Calculated properties

DFT (PBE) predicts that monoclinic AgNaH₂O₂ [No. 5] (remark: doubtful) has a density of states within about 0.4 eV of the Fermi energy of 0.032 states/eV per atom.
DFT (PBEsol) gives hexagonal TaCsTe₃ [No. 194] a density of states within about 0.4 eV of the Fermi energy of 0.438 states/eV per atom.
DFT (PBEsol) gives triclinic WCrMo₂B₁₆ [No. 2] a density of states within about 0.4 eV of the Fermi energy of 0.112 states/eV per atom and a ΔE_mix vs. C2/m MoCrB₈ and C2/m MoWB₈ of 6.033 meV atom⁻¹.
DFT (PBEsol) gives orthorhombic Ni₄CoGd [No. 65] a density of states within about 0.4 eV of the Fermi energy of 1.218 states/eV per atom, a spin polarization ratio near the Fermi energy of -41.20 %, a maximum local spin moment of 6.832 μ_B and a ΔE_mix vs. P6/mmm GdNi₅ and P6/mmm GdCo₅ of 11.44 meV atom⁻¹.
DFT (PBEsol) predicts that a Zr-for-Lu substitution in B1 lutetium monosulfide (1 in 16) has a density of states within about 0.4 eV of the Fermi energy of 0.393 states/eV per atom.
DFT (PBE) gives neutral antisite In on the As sublattice in tetragonal InPt₅As [No. 123] (28-atom cell) a density of states within about 0.4 eV of the Fermi energy of 0.306 states/eV per atom.
GFN1-xTB (tight binding) predicts that monoclinic Si₃CGe₂ [No. 8] has a density of states within about 0.4 eV of the Fermi energy of 0.059 states/eV per atom.
r²SCAN+rVV10 predicts that a La-for-Ce substitution in cubic CeB₆ (cerium hexaboride) [No. 221] (1 in 4) (remark: doubtful) has a density of states within about 0.4 eV of the Fermi energy of 0.569 states/eV per atom, a spin polarization ratio near the Fermi energy of 63.90 %, a total magnetization of the cell of 1.811 μ_B and a maximum local spin moment of 0.579 μ_B.
DFT (PBE) gives tetragonal Ni₆FeMn [No. 123] a density of states within about 0.4 eV of the Fermi energy of 0.830 states/eV per atom, a spin polarization ratio near the Fermi energy of -29.06 % and a maximum local spin moment of 3.365 μ_B.
DFT (PBE) gives BC8 germanium a density of states within about 0.4 eV of the Fermi energy of 0.218 states/eV per atom.
DFT (PBEsol) predicts that a Cu-for-Ni substitution in C15b Ni₄MgCa (1 in 16) has a density of states within about 0.4 eV of the Fermi energy of 0.864 states/eV per atom.
DFT (PBEsol) predicts that a neutral single vacancy in hexagonal close-packed zirconium (36-atom cell) has a density of states within about 0.4 eV of the Fermi energy of 1.114 states/eV per atom.
WC predicts that neutral antisite C on the N sublattice in trigonal Nb₂CN [No. 164] (under +2% of biaxial strain in the (0001) plane, 36-atom cell) has a density of states within about 0.4 eV of the Fermi energy of 0.427 states/eV per atom.
DFT (PBEsol) gives hexagonal ordered Hf₀.₅Zr₀.₅N [No. 187] (under -1.2% of biaxial strain in the (0001) plane) a density of states within about 0.4 eV of the Fermi energy of 0.258 states/eV per atom.
DFT (PBEsol) predicts that a Cd-for-Ag substitution (13-fold site) in tetragonal SnNiAg₂ [No. 129] (25% Cd) has a density of states within about 0.4 eV of the Fermi energy of 0.407 states/eV per atom.
optB88-vdW predicts that a P-for-Se substitution (site 3 of 5) in monoclinic ordered HfSe₁.₂₅Te₀.₇₅ [No. 8] (10% P) has a density of states within about 0.4 eV of the Fermi energy of 0.201 states/eV per atom.
r2SCAN meta-GGA gives a neutral C vacancy (site 3 of 4) in monoclinic TaSi₃C₄ [No. 8] (24-atom cell) a density of states within about 0.4 eV of the Fermi energy of 0.260 states/eV per atom.
DFT (PBE) gives Cu [Fm-3m] a density of states within about 0.4 eV of the Fermi energy of 0.335 states/eV per atom.
DFT (PBE) gives tetragonal CuOsZr₂ [No. 123] a density of states within about 0.4 eV of the Fermi energy of 0.743 states/eV per atom.
DFT (PBE) predicts that a neutral Hg vacancy in tetragonal HgCuBa₂S₄ [No. 123] (32-atom cell) (remark: doubtful) has a density of states within about 0.4 eV of the Fermi energy of 0.312 states/eV per atom.
DFT (PBE) gives neutral antisite Y on the Nb sublattice in cubic Mo₄NbY [No. 216] (24-atom cell) a density of states within about 0.4 eV of the Fermi energy of 0.723 states/eV per atom.
DFT (PBEsol) predicts that Sc substituting for Nb in a sheet of NbWS4 (1 in 6) has a density of states within about 0.4 eV of the Fermi energy of 0.422 states/eV per atom.
DFT (PBEsol) predicts that TiTa2NbO8 [Imm2] has a density of states within about 0.4 eV of the Fermi energy of 0.499 states/eV per atom and a spin polarization ratio near the Fermi energy of 10.04 %.
DFT (PBE) gives a P-for-C substitution (site 5 of 6) in trigonal TaSiC₂ [No. 156] (1 in 18) a density of states within about 0.4 eV of the Fermi energy of 0.325 states/eV per atom.